Simulation summary

Ca_Y (next to 6 Zn) in Y-Zn-Sn compound YZnSn [P6_3/mmc, #194] (1 in 12) was studied in rev-vdW-DF2 (remark: doubtful: it includes the strain energy of another functional's geometry), where its substitution energy equals 0.36 eV. Within r2SCAN+D3(BJ), Zn3Cd2Se2Te3(010) surface [Cm, #8] (8.6 Å film) (remark: doubtful: it includes the strain energy of another functional's geometry) is found to have a surface energy of 0.44 J/m². Within rMS-RPBEl, the (001) surface of ScHfAg [Pnma] (18.1 Å film) is found to have a work function of 3.61 eV. the Mg-Pt-Cu compound Mg4PtCu [I422, #97] was studied in PET-OMat-S (machine-learned potential), where its bulk modulus equals 65 GPa. Within PET-OMat-S (machine-learned potential), the Nb-Tl compound Nb5Tl [Cmmm, #65] is found to have a formation energy of 0.11 eV per atom. Al4Ga4N7P [Pm, #6] was studied in r2SCAN, where its lattice constant a equals 5.602 Å, its lattice constant b equals 3.235 Å and its lattice constant c equals 10.54 Å. Within HSE06, Fe_Zn in B3 ZnO (1 in 16) (remark: doubtful: the moment doesn't fit the electron count, so bands are partly filled on this k-mesh) is found to have a theoretical widest gap near the Fermi level of 2.109 eV, a theoretical gap between filled and empty levels of 0.000 eV, a net spin moment of the cell of 4.25 μB and a largest spin moment on one atom of 3.756 μB. In the lab, undoped ZnO (zinc blende, F-43m) shows a band gap of 3.27 eV. Within vdW-DF3-opt1, neutral Ti_Ga (next to 1 Cu, 3 Ga and 7 Ti) in Ti-Cu-Ga compound Ti3CuGa3 [C2/m, #12] (42-atom cell, from the pure elements) (remark: doubtful: it includes the strain energy of another functional's geometry) is found to have a formation energy of 1.34 eV. Neutral H_i in titanium selenide Ti2Se3 [R-3, #148] (30-atom cell) was studied in PBEsol, where its density of states within about 0.4 eV of the Fermi level equals 0.615 states/eV per atom. A neutral S vacancy in ZrSHCl [R3m] (28-atom cell, from the pure elements) was studied in r2SCAN+D3(BJ), where its formation energy equals 3.65 eV. Within SOGGA, Sb_Ti in γ-CuTi-type AgTi (1 in 16) is found to have a density of states within about 0.4 eV of the Fermi level of 0.635 states/eV per atom. Neutral Va_O (next to 1 Mo and 1 V) in titanium vanadium molybdenum oxide TiV2MoO10 [P4, #75] (28-atom cell) was studied in PBEsol (remark: doubtful: the moment doesn't fit the electron count, so bands are partly filled on this k-mesh), where its net spin moment of the cell equals 1.085 μB and its largest spin moment on one atom equals 0.307 μB. Within r2SCAN, the (110) surface of TiRu3RhAl3 [P4mm] (4.2 Å film) is found to have a theoretical band gap of 0.00 eV. Within HISS, a (110)-oriented slab of CdSiSb2 (about 9 Å thick (on the ordered crystal's own axes)) is found to have an ionization energy of 5.19 eV. Within optB86b-vdW, the rubidium vanadium nitride RbVN2 [I-42d, #122] is found to have a hole mass (harmonic mean over directions) of 0.429 m_e. Sn2RbKS2O [C2/m, #12] was studied in LDA, where its electron effective mass equals 0.21 electron masses.